Calculated properties

CN(a) → C(a) + N(a) over the Si/Ti-terminated Ti5Si3(0001) facet | RPBE//rev-vdW-DF2 (remark: not checked against measurements; the program warned about an electronic state; an adsorbed atom has sunk below the surface) | ΔE of reaction with adsorbates at infinite separation: -4.55 eV
CH3NC(CH3)NCH(a) → CH3NC(CH3)N(a) + CH(a) at the Al-terminated NiAl(100) surface | r2SCAN+rVV10//rev-vdW-DF2 (remark: not checked against measurements) | ΔE of reaction with adsorbates at infinite separation: -1.49 eV
the reaction cyclo[C(O)CCHCHCCCH2CH2]* → CHCHCC(O)CH2CH2CC* on Ir(100) | optB88-vdW//rev-vdW-DF2 (remark: not checked against measurements) | ΔE of reaction with adsorbates at infinite separation: -0.69 eV
H2* → 2 H* on Cp-precovered Mo(321) (2.4 Cp/nm²), 1.67 nm² surface supercell | RPBE//rev-vdW-DF2 (remark: not checked against measurements; the layer has a lower arrangement that the search missed) | ΔE of reaction with adsorbates at infinite separation: -0.86 eV
amorphous-phase La2Hf2O7, reaction La-O + HCl → La-Cl + H-O of one molecule with one La-O bond, on average for 2 bonds taken as representative | r2SCAN+rVV10 (remark: this method missed its lab check on reaction energies; a learned potential made the glass; the search is unsure in glasses with a metal; at some sites the attacked bond doesn't fully break; at some sites it includes a lasting rearrangement of the glass) | reaction energy relative to the gas-phase molecule and the pristine glass (negative = exothermic): -0.70 eV
adsorbate-free β-Mo2N(001), etch step *NH2 + *NH → *N + NH3(g) (NH3 forming from NH2 and a neighbouring NH; once the site has reacted with 3 HCl), surface unit cell of 1.44 nm² | r2SCAN+rVV10 (remark: not checked against measurements; other bonds change too; r2SCAN+rVV10's magnetism here may be an artefact; the initial surface may have a lower form; the surface is metastable, as it has a lower form) | energy change of the step to separated products, at the best site found: 1.65 eV
amorphous-phase InGaZnO4, reaction Ga-O + HBr → Ga-Br + H-O of one molecule with one Ga-O bond, one site chosen for a low-lying TS, bond length 1.87 Å, attacked Ga neighbors: 5 O, leaving O neighbors: 2 Ga + 1 Zn, angles to the bond: 115°, 123° | r2SCAN+rVV10 (remark: this method missed its lab check on reaction energies; a learned potential made the glass; other bonds change too; the search is unsure in glasses with a metal; the molecule falls apart with no barrier; the attacked bond doesn't fully break; includes a lasting rearrangement of the glass) | reaction energy relative to the gas-phase molecule and the pristine glass (negative = exothermic): -0.39 eV
amorphous Si2N2O, reaction Si-N + H2S → Si-SH + H-N of one molecule with one Si-N bond, at one 1.73 Å bond picked as typical, with the attacked Si bonded to 1 O and 3 N, and the leaving N to 3 Si at angles of 108° and 111° to the bond | PBE0-D3(BJ) on r2SCAN+rVV10 geometries (remark: the same calculation in r2SCAN+rVV10 missed its lab check on reaction energies; a learned potential made the glass; the attacked bond doesn't fully break) | reaction energy relative to the gas-phase molecule and the pristine glass (negative = exothermic): 3.13 eV
clean GaAs(111)B-2×2, reaction Sb(CH3)3(g) → Sb(CH3)2* + CH3* (dissociative adsorption) at two atoms of one trimer (bare As and bare As), 1.66 nm² cell | r2SCAN+rVV10 (remark: not checked against measurements; other bonds change too) | energy of reaction, from isolated reactants to product: 0.45 eV
ScF3(100) at its fivefold site, ligand transfer F* + AlCl(CH3)2 → Cl* + AlF(CH3)2, which hands Cl to a top Sc atom (originally bonded to 5 F; already with 1 Cl in place of as many F), 1.62 nm² cell | HSE06-D3(BJ)//r2SCAN+rVV10 (remark: not checked against measurements; other bonds change too) | reaction energy ΔE = E(separated products) − E(separated reactants): 0.15 eV | E(adsorbed products) − E(separated reactants): -1.39 eV | product desorption energy: 1.54 eV
the reaction Al(Me-amd)* → Al* + Me-amd* on Co(0001), Me-amd: N,N'-dimethylacetamidinate | optB88-vdW//rev-vdW-DF2 (remark: this method puts whole depositions too far uphill) | ΔE of reaction with adsorbates at infinite separation: 0.87 eV
CH4* → CH3* + H* over Ru(10-15) with a CH3 precoverage of 7.4 per nm², 1.35 nm² surface supercell | r2SCAN+rVV10//rev-vdW-DF2 (remark: not checked against measurements) | ΔE of reaction with adsorbates at infinite separation: 0.42 eV
α-cristobalite SiO2(101) with 4.9 NH2 per nm², etch step (*O)SiF3 + HF(g) + H2O(g) → *OH + H2O(g) + SiF4(g) (HF breaking the last Si-O back bond, with H2O as the proton's relay; once the site has reacted with 2 HF), 1.63 nm² cell | HSE06-D3(BJ)//r2SCAN+rVV10 with a CCSD(T) cluster correction (remark: not checked against measurements; the surface is metastable, as it has a lower form) | reaction energy ΔEr (free reactants → free products): 0.17 eV | final-state energy relative to the separated reactants (products still adsorbed): -0.64 eV
the reaction HfCpCl3* + H* → HfCl3* + CpH* on Si-terminated HfSi(210) (axes b < c < a) | RPBE//rev-vdW-DF2 (remark: this method puts whole depositions too far uphill) | ΔE of reaction with adsorbates at infinite separation: 0.47 eV
SiHCl3* dissociation to SiCl3* + H* on the (100) face of Ni-terminated δ-Ni2Si, axes chosen so that b < a < c, carrying 13.4 Si per nm², 1.05 nm² surface supercell | rev-vdW-DF2 (remark: not checked against measurements; the surface itself rearranges) | ΔE of reaction with adsorbates at infinite separation: -1.30 eV
dissociation of adsorbed CH3CH2OH into adsorbed CH3CHOH and H on F-precovered Rh(111) (9.9 F atoms per nm²), 1.01 nm² surface supercell | optB88-vdW//rev-vdW-DF2 (remark: not checked against measurements; includes a transfer of charge that depends on the cell, and is probably overstated) | ΔE of reaction with adsorbates at infinite separation: -0.25 eV
H-containing amorphous SiOCN (11 at.% H, simulated as Si40O40N18C10H14), reaction Si-O + CH3OH → Si-OCH3 + H-O of one molecule with one Si-O bond, at one 1.68 Å bond picked for a low product, with the attacked Si bonded to 2 O, 1 N and 1 C, and the leaving O to 2 Si at an angle of 153° to the bond | r2SCAN on r2SCAN+rVV10 geometries (remark: the same calculation in r2SCAN+rVV10 missed its lab check on reaction energies; the glass is a bond-switching model) | reaction energy relative to the gas-phase molecule and the pristine glass (negative = exothermic): -0.54 eV
hydroxylated wurtzite ZnO(0001), with 5.6 bridging OH per nm², reaction O-H* + Hf(NMe2)4 → O-Hf(NMe2)3* + HNMe2 (first ligand exchange), 1.08 nm² cell | RPBE//r2SCAN+rVV10 (remark: not checked against measurements; the polar slab has an unscreened field) | energy of reaction from isolated reactants to isolated products, at the best site identified: -0.70 eV
Si(110):H (1 H per top Si), etch step (*Si)Si(OH)3 + HF(g) → *SiH + SiF(OH)3(g) (HF breaking the last Si-Si back bond; once the site has reacted with 2 H2O), 1.25 nm² supercell | HSE06-D3(BJ)//r2SCAN+rVV10 with a ωB97M-V cluster correction (remark: not checked against measurements; may include the relief of strain in an etched pit) | reaction energy ΔEr (free reactants → free products): -2.89 eV | final-state energy relative to the separated reactants (products still adsorbed): -3.20 eV | desorption energy of the gas-phase product: 0.31 eV
reaction Al(N(CH3)2)(dmap)* → Al(N(CH3)2)* + dmap* on Al-terminated Ni2Al3(10-11), dmap: 1-dimethylamino-2-propoxide | RPBE//rev-vdW-DF2 (remark: this method puts whole depositions too far uphill) | ΔE of reaction with adsorbates at infinite separation: 0.20 eV
reaction TiCpCl3* + SiH3* → TiCpCl2* + SiH3Cl* on Si/Ti-terminated C54-TiSi2(131) (axes a < b < c) | r2SCAN+rVV10//rev-vdW-DF2 (remark: this method puts whole depositions too far uphill) | ΔE of reaction with adsorbates at infinite separation: -0.32 eV
clean GaP(110), etch step *GaBr + HBr(g) → *GaBr-Br + H (on 1 P), where Br is shared with Ga (HBr splitting its H-Br bond; once the site has reacted with 1 HBr), surface unit cell of 1.25 nm² | RPBE//r2SCAN+rVV10 (remark: not checked against measurements; the product is barely a minimum) | reaction energy referenced to the separated reactants: -0.39 eV
a-SiC:H with 42 at.% H (modeled as Si40C44H60), reaction Si-H + HBr → Si-Br + H2 of one molecule with one Si-H bond, on average for 3 bonds taken as representative | PBE0-D3(BJ) on r2SCAN+rVV10 geometries (remark: the same calculation in r2SCAN+rVV10 missed its lab check on reaction energies; the glass is a bond-switching model; at some sites it includes a lasting rearrangement of the glass) | energy change on reaction (starting from the free gas and the empty glass, by-product lost to the gas phase, negative if energetically favoured): -0.25 eV
the reaction Si3H8* → SiH3SiH2* + SiH3* on Si-terminated PtSi(011) (axes b < a < c) precovered with 5.1 F per nm², 1.58 nm² cell | optB88-vdW//rev-vdW-DF2 (remark: not checked against measurements; it may split as it lands) | ΔE of reaction with adsorbates at infinite separation: -0.30 eV